{"compound": "Zr2O", "space_group": "P-31m", "method": "r2SCAN", "bulk modulus K [GPa]": 170}
{"compound": "RbNbO3", "space_group": "C2/m", "method": "r2SCAN", "bulk modulus K [GPa]": 73}
{"compound": "YCu6Si2", "space_group": "P4/mmm", "method": "r2SCAN", "bulk modulus K [GPa]": 136}
{"compound": "AcVO3", "space_group": "Pm-3m", "method": "r²SCAN+rVV10", "bulk modulus K [GPa]": 198}
{"compound": "gallium orthoniobate", "space_group": "No. 12", "method": "r2SCAN", "bulk modulus K [GPa]": 188}
{"compound": "PmZn2Al2", "space_group": "No. 139", "method": "r2SCAN", "bulk modulus K [GPa]": 87}
{"compound": "Ta3Co", "space_group": "No. 223", "method": "r2SCAN", "bulk modulus K [GPa]": 211}
{"compound": "tetraindium tritelluride", "space_group": "No. 58", "method": "r²SCAN+rVV10", "bulk modulus K [GPa]": 31}
{"compound": "Zn2SnS4", "space_group": "I-42m", "method": "r2SCAN", "bulk modulus K [GPa]": 42}
{"compound": "CaAlBi", "space_group": "No. 139", "method": "r²SCAN+rVV10", "bulk modulus K [GPa]": 42}
{"compound": "AcGe2", "space_group": "No. 141", "method": "r2SCAN", "bulk modulus K [GPa]": 66}
{"compound": "LiPd6Zn2", "space_group": "No. 136", "method": "r2SCAN", "bulk modulus K [GPa]": 150}
{"compound": "Li2Co3NbO8", "space_group": "P4332", "method": "r²SCAN+rVV10", "bulk modulus K [GPa]": 155}
{"compound": "Ti2Ni3Ir3", "space_group": "No. 47", "method": "r²SCAN+rVV10", "bulk modulus K [GPa]": 265}
{"compound": "ZrNiAu", "space_group": "No. 107", "method": "r2SCAN", "bulk modulus K [GPa]": 162}
{"compound": "Ni15Ti4O24", "space_group": "No. 164", "method": "r2SCAN", "bulk modulus K [GPa]": 198}
{"compound": "TmAgMo2O8", "space_group": "No. 126", "system": "without spin polarization", "method": "r2SCAN", "bulk modulus K [GPa]": 78}
{"compound": "Ta5W3", "space_group": "No. 123", "method": "r2SCAN", "bulk modulus K [GPa]": 240}
{"compound": "ZrCo5Si3", "space_group": "P63/m", "method": "r2SCAN", "bulk modulus K [GPa]": 211}
{"compound": "Y3MgZn4", "space_group": "No. 123", "method": "r²SCAN+rVV10", "bulk modulus K [GPa]": 65}
{"compound": "BaMn(PO4)F2", "space_group": "No. 14", "method": "r²SCAN+U", "bulk modulus K [GPa]": 76}
{"compound": "SrCu23O24", "space_group": "No. 2", "method": "r²SCAN+U", "bulk modulus K [GPa]": 110}
{"compound": "A15 Mo3Sn", "space_group": "Pm-3n", "method": "r2SCAN", "bulk modulus K [GPa]": 230}
{"compound": "Ag3Zn", "space_group": "No. 64", "method": "r2SCAN", "bulk modulus K [GPa]": 104}